DFT results

* a-InGaZnO₄ at a low density of 5.24 g/cm³, O atom (bonded to 1 In and 2 Zn; 2.93 Å from the defect) at interstitial H (charge -1; as H on metal; nearest metals Zn at 1.7 Å, Zn at 1.8 Å, Zn at 3.5 Å, Ga at 3.6 Å and In at 3.7 Å): HSE06 on r²SCAN geometries (remark: such values missed their lab check; a learned potential made the glass; usually not the lowest form at this charge; includes a lasting rearrangement of the glass) ¹⁷O quadrupole coupling constant (C_Q) 3.63 MHz